La2ScAlO6 (R-3) by DFT-PBEsol => mean electronic relative permittivity 4.979, long-wavelength refractive index (mean over directions) 2.231, birefringence (extraordinary less ordinary index) -0.071
ordered HfSn0.5Si0.5O4 (Imm2) by DFT-PBEsol => mean electronic relative permittivity 4.519, long-wavelength refractive index (mean over directions) 2.126
BeZn3TeS3 (R3m) by DFT-PBEsol => mean electronic relative permittivity 6.677, long-wavelength refractive index (mean over directions) 2.584
Y4Sc2O9 (P21/c) by DFT-PBEsol => mean electronic relative permittivity 4.239, long-wavelength refractive index (mean over directions) 2.059
CaB2SiO6 (R-3) by DFT-PBEsol => mean electronic relative permittivity 3.178, long-wavelength refractive index (mean over directions) 1.783
Na2Li4W3O12 (P-1) by DFT-r2SCAN => mean electronic relative permittivity 2.531, long-wavelength refractive index (mean over directions) 1.591
BaSrSO (I-4m2) by SG4 => mean electronic relative permittivity 4.696, long-wavelength refractive index (mean over directions) 2.167
ordered LiTa1.75Nb1.25O8 (P1) by DFT-PBEsol => mean electronic relative permittivity 5.367, long-wavelength refractive index (mean over directions) 2.317
In2F3 (C2/m) by EV93 => mean electronic relative permittivity 4.244, long-wavelength refractive index (mean over directions) 2.060
BaSrLaTaO6 (Cm) by DFT-PBEsol => mean electronic relative permittivity 4.631, long-wavelength refractive index (mean over directions) 2.152
Li4TeSeO8 (P2221) by DFT-PBEsol => mean electronic relative permittivity 3.546, long-wavelength refractive index (mean over directions) 1.883
La4HF3Cl8 (Imm2) by DFT-r2SCAN => mean electronic relative permittivity 3.134, long-wavelength refractive index (mean over directions) 1.770
Cs2ClF (P4/mmm) by DFT (LDA) => mean electronic relative permittivity 2.533, long-wavelength refractive index (mean over directions) 1.591, birefringence (extraordinary less ordinary index) -0.004
RbKCuAs (Ama2) by DFT-PBEsol (remark: doubtful) => mean electronic relative permittivity 6.670, long-wavelength refractive index (mean over directions) 2.583
Zn3SSeTe (Imm2) by DFT-PBEsol (remark: doubtful) => mean electronic relative permittivity 7.691, long-wavelength refractive index (mean over directions) 2.773
lithium hexafluorotitanate (P-31m) by DFT-PBEsol => mean electronic relative permittivity 2.582, long-wavelength refractive index (mean over directions) 1.607